ZrTiCo₂Cu₂In₂ (space group P-4m2), +1.6% (110) biaxial strain, out-of-plane dimension fixed by HSE12s+SOC → average DOS within approximately ±0.2 eV of the Fermi level 0.405 states/eV per atom, strain energy 6.302 meV atom⁻¹, mean in-plane stress σ∥ (positive = tensile) 3.911 GPa
Au3Pd (space group P63/mmc), on the lattice of Au3Cu by PBEsol → average DOS within approximately ±0.2 eV of the Fermi level 0.306 states/eV per atom
NbSi₃C₄ (space group R3m) by PET-OMAD-S (machine-learned potential) (remark: without LO-TO splitting) → highest phonon wavenumber at q = 0 (without LO–TO splitting) 837 cm^-1
Sn₂Si₃ (space group Cm) by r²SCAN (remark: without LO-TO splitting) → highest phonon wavenumber at q = 0 (without LO–TO splitting) 469 cm^-1
TiGe (space group Pnma) by r²SCAN+D3(BJ)-ATM → volume per atom 15.8 Å³ per atom
Na₂ThP₂ (space group P-3m1), +3% [0001] uniaxial strain by PET-OMat-S+D3(BJ) (machine-learned potential) → strain energy 3.084 meV atom⁻¹, σ (uniaxial, tension positive) 1.364 GPa
Pb₇SnTe₈ (space group Fm-3m) by BEEF-vdW → computed Eg 0.64 eV
ZrTiB₄ (space group P6/mmm), 1:1 superlattice by r²SCAN → ρ0λ along c 29.65 10⁻¹⁶ Ω m²